First-principles data

We ran DD-PBE0 on HSE06 geometries on gallium-site beryllium neighboring gallium-site calcium in beta-Ga2O3 (charge -1, spin 1/2, on the Ga site with 4 O at a mean 1.84 Å and the Ga site with 6 O at a mean 2.00 Å, about C1 symmetry, nucleus: Ga with 6 O at 1.92 to 2.08 Å, 4.0 Å from the atom with the most spin) (remark: the isotropic part lacks core polarization) and found that its Fermi contact term for ⁶⁹Ga is -10.2 MHz and its ⁶⁹Ga anisotropic hyperfine parameter b (A∥ = a + 2b) is 0.66 MHz. When gallium-site ruthenium in GaN (charge 0, spin 1/2, about Cs symmetry, nucleus: Ga with 4 N at 1.95 to 1.96 Å, 3.24 Å from the atom with the most spin, mean of 2 alike) is calculated with HSE (remark: the isotropic part lacks core polarization), the Fermi contact term for ⁶⁹Ga is 43.2 MHz and the ⁶⁹Ga anisotropic hyperfine parameter b (A∥ = a + 2b) is 2.06 MHz.